[r2SCAN+D3(BJ)] C3H20Cl2N2O5Pt (No. 2), at 2 gigapascals: volume strain ε_V = -9.173 %
[r2SCAN meta-GGA] Al2 Mo1 Ti3 (No. 123), at 8 gigapascals: volume strain ε_V = -5.266 %
[r2SCAN meta-GGA] Cu1 Nb2 (No. 194), at 5 gigapascals: volume strain ε_V = -2.626 %
[r2SCAN meta-GGA] Ag1 In4 Ta5 (No. 123), at 16 gigapascals: volume strain ε_V = -8.300 %
[HSE06 hybrid DFT] Br3 I3 Rb2 Zr1 (No. 166), at 2 gigapascals: volume strain ε_V = -13.55 %
[DFT (PBEsol)] Al4 Fe2 Mn1 (No. 166), at 15 gigapascals (remark: doubtful): volume strain ε_V = -8.893 %
[r2SCAN meta-GGA] Fe2CoPd3Ni2 (R3m), at 3 GPa: volume strain ε_V = -1.538 %
[HSE06 hybrid DFT] LiNbO3-type ZnGeO3 (R3c), at 3 GPa: volume strain ε_V = -1.288 %
[r2SCAN meta-GGA] Ca1 Ni1 O2 (No. 123), at 4 gigapascals: volume strain ε_V = -2.864 %
[HSE06 hybrid DFT] Bi2 O6 Sr1 (No. 162), at 2.5 gigapascals: volume strain ε_V = -3.090 %
[HSE06 hybrid DFT] Cd1 Pb2 Sn1 Te4 (No. 160), at 0.5 gigapascals: volume strain ε_V = -1.023 %
[r2SCAN meta-GGA] Bi2Sn3Sb6 (R3m), at 0.5 GPa: volume strain ε_V = -1.220 %